With LAK on r2SCAN geometries, we obtain for an O atom (bonded to 1 Ga and 2 Zn; 3.55 Å from the defect) at interstitial H (charge -1; as a hydroxyl; nearest metals Zn at 2.4 Å, In at 2.5 Å, In at 2.5 Å, In at 2.6 Å and Ga at 2.9 Å) in amorphous InGaZnO4 of low density (5.53 g/cm³) (remark: such values missed their lab check; a learned potential made the glass; it may ionize in a larger cell; metals trap two of the electrons, and in HSE06 such forms are almost never as stable as charge +1) a ¹⁷O quadrupolar coupling constant C_Q of 5.05 MHz.